At the PBEsol level, a film with its surfaces parallel to the (11-20) planes of VGaO2 (approximately 8 Å thick, indexed in the ordered unit cell, with In on the outermost Ga sites) shows an average distance from each atom to its closest neighbor of 1.948 angstrom, a thickness t measured between outermost atomic centres of 7.225 angstrom and a shortest interatomic distance between a substituted site and the remainder of the film of 2.287 angstrom.